[r2SCAN+rVV10] BiNaTe2 in #227: magnetic moment = 0.00 μB/atom
[r2SCAN+rVV10] AgAs2LaZn in #156: magnetic moment = 0.00 μB/atom
[r²SCAN] thortveitite-type As2Mg2O7: magnetic moment = 0.00 μB/atom
[r²SCAN] CTaV2 in #164: magnetic moment = 0.00 μB/atom
[r²SCAN] GeSc in #63: magnetic moment = 0.00 μB/atom
[r²SCAN] Al4CaRhSi2 in #123: magnetic moment = 0.00 μB/atom
[r²SCAN] O16Sn7Ti in #71: magnetic moment = 0.00 μB/atom
[r2SCAN+rVV10] AuOY3 in #62: magnetic moment = 0.00 μB/atom
[r2SCAN+rVV10] HgPt2Te3 in P-3m1: magnetic moment = 0.00 μB/atom
[r²SCAN] Cu2GeHgS2Te2 in #5: magnetic moment = 0.00 μB/atom
[r²SCAN] Co4Fe3Ga in #115: magnetic moment = 1.90 μB/atom
[r²SCAN] MgO3Te in #148: magnetic moment = 0.00 μB/atom
[r²SCAN] Ag2CdSSiTe3 in #8: magnetic moment = 0.00 μB/atom
[r2SCAN+rVV10] SiTe3Tl3 in #2: magnetic moment = 0.00 μB/atom
[r²SCAN] Ge3Lu5 in #193: magnetic moment = 0.00 μB/atom
[HSE] InGaSnO5 in P2/m: magnetic moment = 0.00 μB/atom
[r²SCAN] ErMn4Si4Zr in #123 (remark: 4f moments left out): magnetic moment = 0.00 μB/atom
[r²SCAN] double perovskite Ba2NbO6Sc: magnetic moment = 0.00 μB/atom
[HSE] ordered CdTe0.25Se0.25S0.5 in #82: magnetic moment = 0.00 μB/atom
[r²SCAN] CsLuS2 in #194: magnetic moment = 0.00 μB/atom
[r2SCANh] Ag2CaSe4Si in #23: magnetic moment = 0.00 μB/atom
[HSE] Sr3CaTi4O12 in Pm: magnetic moment = 0.00 μB/atom
[r2SCAN+rVV10] AgGe4Te5 in #139: magnetic moment = 0.00 μB/atom
[HSEsol] Ba2H2O in Ibam: magnetic moment = 0.00 μB/atom